r2SCAN+rVV10 predicts that Y6Bi2Sb3Te (C2/m) has a field gradient Vzz (Bi) of 1.57 ×10²¹ V/m², a field gradient's asymmetry (Bi) of 0.19, a quadrupole coupling size (Bi) of 16.1 MHz, a highest NQR line (Bi) of 2.67 MHz, a field gradient Vzz (Te) of -1.70 ×10²¹ V/m² and a field gradient's asymmetry (Te) of 0.63.